Si, tin–nitrogen defect pair (Sn_Si–N_Si), lowest-energy configuration for each charge state by HSE06 hybrid DFT -> transition level above valence band (0/-1) 0.95 eV, pressure coefficient of the transition level's height above the valence band (0/-1) -9 meV/GPa, pressure coefficient of the transition level's depth below the conduction band (0/-1) -9 meV/GPa
the bcc Mo(110) / FeB-type TiSi(010) junction, listed from the bottom up, matched at 14:3 surface cells, strained by up to 1.6%, each crystal's close-packed rows turned from the last one's by 1° by r2SCAN meta-GGA (remark: this method missed its lab check; an idealized interface; it has moments that may be an artifact; a lower structure may exist) -> work of adhesion (between the lower Mo and the upper TiSi) 3.73 J/m²
bare rutile SnO2(110), etch step Cl2(g) → Cl (on 1 O) + Cl (on 1 Sn) (Cl2 breaking its Cl-Cl bond), 1.29 nm² cell by r2SCAN+rVV10 (remark: sensitive to the slab's thickness; so low a frequency is only rough) -> lower bound on the transition state's imaginary frequency 81 cm-1
aqueous equilibrium [Ti(OH)4(H2O)2] + HSO3⁻ + H⁺ ⇌ [Ti(SO3)(OH)2(H2O)2] + 2 H2O, ligand, in any protonation state: sulfite by ωB97M-V/C-PCM//B3LYP-D4 with no outer waters and a literature proton hydration energy (remark: not checked against measurements, and ωB97M-V/SMD's mean absolute error on binding constants is 8.1 log units) -> log10 of the equilibrium constant at 25 °C 8.5